Calculated properties

compound; space group; system; functional; result
Ni2HfSi2; I4/mmm; -; LAK; density of states within about 0.2 eV of the Fermi level 0.496 states/eV per atom
ZnCrO2; R-3m; -; DFT (PBEsol); "density of states within about 0.2 eV of the Fermi level 0.344 states/eV per atom; mean Fermi velocity 3.629 10⁵ m/s; spin polarisation near the Fermi level 56.85 %; largest spin moment on one atom 2.535 μB"
Cd3SbBr3; Pm-3m; -; optB88-vdW; "density of states within about 0.2 eV of the Fermi level 0.185 states/eV per atom; shear modulus (Hill average) 17.54 GPa; Young's modulus (Hill average) 46.19 GPa; elastic constant C11 85.66 GPa; elastic constant C12 20.31 GPa; elastic constant C44 11.25 GPa"
ordered InAs0.25Sb0.75; R3m; on the lattice of In4PSb3; DFT (r2SCAN); density of states within about 0.2 eV of the Fermi level 0.031 states/eV per atom